Computed values

LAK on r2SCAN geometries run on amorphous In-Zn mixed oxide with a molar In-to-Zn ratio of 1:5, Zn atom (bonded to 4 O; 3.71 Å from the defect) at an O vacancy with one H 2.3 Å away (charge -1; as H on metal; the missing O was bonded to 1 In and 4 Zn; the metals nearest to the vacant site are Zn at 1.5 Å, Zn at 1.7 Å, Zn at 2.0 Å, Zn at 2.4 Å and In at 2.4 Å) (remark: such values missed their lab check; a learned potential made the glass; it may ionize in a larger cell; metals trap two of the electrons, and in HSE06 such forms are almost never as stable as charge +1) finished: C_Q(⁶⁷Zn) = -27.5 MHz
LAK on r2SCAN geometries run on amorphous Ga-Zn mixed oxide with a molar Ga-to-Zn ratio of 1:2, Zn atom (bonded to 5 O; to 4 O without the defect; 2.52 Å from the defect) at an O vacancy holding two H (charge +2; as one H on metal and a hydroxyl; the missing O was bonded to 1 Ga and 3 Zn; nearest metals Ga at 1.7 Å, Zn at 2.3 Å, Zn at 2.8 Å, Zn at 3.0 Å and Zn at 3.4 Å) (remark: such values missed their lab check; a learned potential made the glass) finished: C_Q(⁶⁷Zn) = 18.8 MHz
HSE06 on r2SCAN geometries run on amorphous Ga-Zn oxide (Ga:Zn = 1:5), Zn atom (bonded to 4 O; 3.94 Å from the defect) at an O vacancy holding one H (charge +1; as H on metal; the missing O was bonded to 1 Ga and 3 Zn; nearest metals Ga at 1.7 Å, Zn at 2.0 Å, Zn at 2.3 Å, Zn at 2.4 Å and Zn at 3.4 Å) (remark: such values missed their lab check; a learned potential made the glass) finished: C_Q(⁶⁷Zn) = -20.0 MHz
DFT (r2SCAN) run on amorphous Ga-Zn mixed oxide with a molar Ga-to-Zn ratio of 1:1, Zn atom (bonded to 4 O; 3.58 Å from the defect) at interstitial H (charge -1; as a hydroxyl; nearest metals Ga at 2.5 Å, Zn at 2.6 Å, Zn at 2.8 Å, Zn at 2.8 Å and Ga at 3.1 Å) (remark: such values missed their lab check; a learned potential made the glass; metals trap two of the electrons; includes a lasting rearrangement of the glass) finished: C_Q(⁶⁷Zn) = 21.3 MHz, quadrupolar asymmetry parameter ηQ = 0.17
HSE06 on r2SCAN geometries run on a-In–Ga–Zn–O with cation ratio In:Ga:Zn = 5:1:6, Zn atom (bonded to 4 O; to 5 O without the defect; 2.59 Å from the defect) at an O vacancy with one H 2.6 Å away (charge -1; as H on metal; the missing O was bonded to 2 In and 2 Zn; the metals nearest to the vacant site are In at 1.6 Å, In at 1.9 Å, Zn at 2.6 Å, Zn at 2.7 Å and Zn at 2.9 Å) (remark: such values missed their lab check; a learned potential made the glass; it may ionize in a larger cell; metals trap two of the electrons, and in HSE06 such forms are almost never as stable as charge +1) finished: C_Q(⁶⁷Zn) = 31.9 MHz
LAK on r2SCAN geometries run on amorphous In-Zn mixed oxide with a molar In-to-Zn ratio of 1:2, Zn atom (bonded to 4 O at 1.96 to 2.00 Å), defect-free, quenched sample 4 (remark: such values missed their lab check; a learned potential made the glass) finished: C_Q(⁶⁷Zn) = 20.2 MHz
LAK on r2SCAN geometries run on a-In–Ga–Zn–O with cation ratio In:Ga:Zn = 1:4:1, Zn atom (bonded to 5 O at 1.96 to 2.49 Å), defect-free, quenched sample 3 (remark: such values missed their lab check; a learned potential made the glass) finished: C_Q(⁶⁷Zn) = 18.3 MHz
DFT (r2SCAN) run on a-In–Ga–Zn–O with cation ratio In:Ga:Zn = 2:1:3, Zn atom (bonded to 4 O; 3.04 Å from the defect) at interstitial H (charge +1; as a hydroxyl; nearest metals Ga at 2.2 Å, Zn at 2.4 Å, Zn at 2.6 Å, Ga at 2.9 Å and In at 2.9 Å) (remark: such values missed their lab check; a learned potential made the glass) finished: C_Q(⁶⁷Zn) = -18.4 MHz, quadrupolar asymmetry parameter ηQ = 0.67
DFT (r2SCAN) run on amorphous In-Zn oxide (In:Zn = 1:3), Zn atom (bonded to 4 O; 3.13 Å from the defect) at an O vacancy holding one H (charge +1; as H on metal; the missing O was bonded to 2 In and 2 Zn; nearest metals Zn at 1.9 Å, Zn at 2.2 Å, In at 2.4 Å, In at 2.4 Å and Zn at 3.1 Å) (remark: such values missed their lab check; a learned potential made the glass) finished: C_Q(⁶⁷Zn) = -19.2 MHz, quadrupolar asymmetry parameter ηQ = 0.79
LAK on r2SCAN geometries run on amorphous Ga-Zn mixed oxide with a molar Ga-to-Zn ratio of 2:1, Zn atom (with a share of the trapped electrons; neighbours O at 1.93, 1.97 and 2.16 Å; nearest metal Ga at 2.37 Å; 4.59 Å from the defect) at an O vacancy holding one H (charge -1; as H on metal; the missing O was bonded to 2 Ga and 1 Zn; nearest metals Zn at 1.8 Å, Ga at 1.8 Å, Ga at 2.4 Å, Ga at 3.0 Å and Ga at 3.2 Å) (remark: such values missed their lab check; a learned potential made the glass; it may ionize in a larger cell; metals trap two of the electrons) finished: C_Q(⁶⁷Zn) = 13.8 MHz, quadrupolar asymmetry parameter ηQ = 0.67
DFT (r2SCAN) run on amorphous In-Zn oxide (In:Zn = 5:1), Zn atom (bonded to 4 O; 3.37 Å from the defect) at interstitial H (charge -1; as a hydroxyl; nearest metals In at 2.6 Å, In at 3.0 Å, In at 3.0 Å, In at 3.3 Å and In at 3.3 Å) (remark: such values missed their lab check; a learned potential made the glass; the structure isn't a minimum in HSE06; it may ionize in a larger cell; metals trap two of the electrons, and in HSE06 such forms are almost never as stable as charge +1; includes a lasting rearrangement of the glass) finished: C_Q(⁶⁷Zn) = -21.7 MHz, quadrupolar asymmetry parameter ηQ = 0.56
LAK on r2SCAN geometries run on amorphous In-Ga-Zn oxide (In:Ga:Zn = 1:3:6), Zn atom (bonded to 4 O; 3.85 Å from the defect) at an O vacancy (charge 0; the missing O was bonded to 1 Ga and 3 Zn; nearest metals Zn at 1.5 Å, Ga at 1.6 Å, Zn at 2.0 Å, Zn at 2.7 Å and Zn at 3.5 Å) (remark: such values missed their lab check; a learned potential made the glass) finished: C_Q(⁶⁷Zn) = 22.1 MHz
HSE06 on r2SCAN geometries run on amorphous In-Zn oxide (In:Zn = 2:1), Zn atom (bonded to 4 O; 3.57 Å from the defect) at interstitial H (charge -1; as a hydroxyl; nearest metals Zn at 2.4 Å, Zn at 2.5 Å, Zn at 2.5 Å, Zn at 2.6 Å and In at 3.0 Å) (remark: such values missed their lab check; a learned potential made the glass; it may ionize in a larger cell; metals trap two of the electrons, and in HSE06 such forms are almost never as stable as charge +1) finished: C_Q(⁶⁷Zn) = 22.9 MHz
DFT (r2SCAN) run on amorphous In-Ga-Zn oxide (In:Ga:Zn = 1:2:1), Zn atom (bonded to 4 O; 3.55 Å from the defect) at interstitial H (charge +1; as a hydroxyl; nearest metals Zn at 2.4 Å, Ga at 2.4 Å, In at 2.6 Å, In at 2.6 Å and In at 2.7 Å) (remark: such values missed their lab check; a learned potential made the glass) finished: C_Q(⁶⁷Zn) = 16.2 MHz, quadrupolar asymmetry parameter ηQ = 0.67
LAK on r2SCAN geometries run on a-In–Ga–Zn–O with cation ratio In:Ga:Zn = 3:2:1, Zn atom (bonded to 5 O at 1.93 to 2.37 Å), defect-free, quenched sample 6 (remark: such values missed their lab check; a learned potential made the glass) finished: C_Q(⁶⁷Zn) = 31.2 MHz
DFT (r2SCAN) run on amorphous In-Zn mixed oxide with a molar In-to-Zn ratio of 1:1, Zn atom (bonded to 4 O; 3.99 Å from the defect) at interstitial H (charge -1; as a hydroxyl; nearest metals Zn at 2.5 Å, Zn at 2.5 Å, In at 2.6 Å, In at 2.9 Å and In at 3.1 Å) (remark: such values missed their lab check; a learned potential made the glass; it may ionize in a larger cell; metals trap two of the electrons, and in HSE06 such forms are almost never as stable as charge +1; includes a lasting rearrangement of the glass) finished: C_Q(⁶⁷Zn) = 26.3 MHz, quadrupolar asymmetry parameter ηQ = 0.57
DFT (r2SCAN) run on amorphous In-Ga-Zn oxide (In:Ga:Zn = 1:1:4), Zn atom (bonded to 4 O; 3.24 Å from the defect) at an O vacancy (charge 0; the missing O was bonded to 1 Ga and 2 Zn; nearest metals Ga at 1.5 Å, Zn at 1.7 Å, Zn at 2.2 Å, Zn at 3.1 Å and Zn at 3.2 Å) (remark: such values missed their lab check; a learned potential made the glass; the sign means little, as η is near 1) finished: C_Q(⁶⁷Zn) = 15.4 MHz, quadrupolar asymmetry parameter ηQ = 0.94
LAK on r2SCAN geometries run on amorphous In-Ga-Zn oxide (In:Ga:Zn = 1:1:2), Zn atom (bonded to 4 O; 3.06 Å from the defect) at an O vacancy (charge +2; the missing O was bonded to 2 Ga and 1 Zn; nearest metals Zn at 2.6 Å, Ga at 2.9 Å, Ga at 3.0 Å, Zn at 3.1 Å and Zn at 3.2 Å) (remark: such values missed their lab check; a learned potential made the glass; includes a lasting rearrangement of the glass) finished: C_Q(⁶⁷Zn) = -15.0 MHz
DFT (r2SCAN) run on a-In–Ga–Zn–O with cation ratio In:Ga:Zn = 2:3:1, Zn atom (bonded to 5 O; 2.44 Å from the defect) at interstitial H (charge -1; as a hydroxyl; nearest metals Zn at 2.3 Å, Zn at 2.4 Å, In at 2.6 Å, Ga at 2.6 Å and Ga at 2.7 Å) (remark: such values missed their lab check; a learned potential made the glass; metals trap two of the electrons, and in HSE06 such forms are almost never as stable as charge +1; includes a lasting rearrangement of the glass) finished: C_Q(⁶⁷Zn) = 22.7 MHz, quadrupolar asymmetry parameter ηQ = 0.29